ScZn2CuSe4 (space group I-42m), -1% (001) biaxial strain by PET-OMAD-S (machine-learned potential) → strain energy 0.747 meV atom⁻¹, average in-plane stress (tensile positive) -0.518 GPa
FeW (space group Cmmm), ε = +2% along [001], all other strain components zero by EAM (force field) → strain energy 5.999 meV atom⁻¹, longitudinal stress in uniaxial tension (+) or compression (−) 6.830 GPa
Pt3Fe (space group Cmmm), +1.5% biaxial strain in the (001) plane by PET-OMat-S (machine-learned potential) → strain energy 6.935 meV atom⁻¹, average in-plane stress (tensile positive) 4.930 GPa
ordered Si0.5Ge0.5 (space group P21/m), -2% (001) biaxial strain by GFN1-xTB (tight binding) → strain energy 8.898 meV atom⁻¹, average in-plane stress (tensile positive) -3.095 GPa
α-Si3N4 (space group P31c), +1.6% biaxial strain in the (10-10) plane by PBE → strain energy 7.456 meV atom⁻¹, average in-plane stress (tensile positive) 6.985 GPa
Ni3Pd2Co (space group Amm2), -3.6% (001) biaxial strain by EAM (force field) → strain energy 16.81 meV atom⁻¹, average in-plane stress (tensile positive) -6.683 GPa
corundum-type Ti2O3 (space group R-3c), +0.5% biaxial strain in the (10-10) plane by PBEsol → strain energy 0.547 meV atom⁻¹, average in-plane stress (tensile positive) 1.716 GPa
ordered Mg0.25Zn0.75O (space group P3m1), -2% (0001) biaxial strain by PET-OMat-S+D3(BJ) (machine-learned potential) → strain energy 6.596 meV atom⁻¹, average in-plane stress (tensile positive) -4.408 GPa
BN, two-dimensional crystal, uniaxial strain of +1.2% parallel to the shortest primitive vector by LDA → strain energy 3.062 meV atom⁻¹, 2D uniaxial stress σ (positive in tension) 3.323 N/m
Al2GaInO6 (space group R3), -1.2% (10-10) biaxial strain by PBEsol → strain energy 3.610 meV atom⁻¹, average in-plane stress (tensile positive) -4.534 GPa
ordered Mg0.5Zn0.5O (space group P3m1), -2% (0001) biaxial strain by rigid-ion Morse (force field) → strain energy 5.049 meV atom⁻¹, average in-plane stress (tensile positive) -3.563 GPa
α-SnSe, applied [001]–[100] shear of +3.6% by rev-vdW-DF2 → strain energy 1.540 meV atom⁻¹, τ 0.496 GPa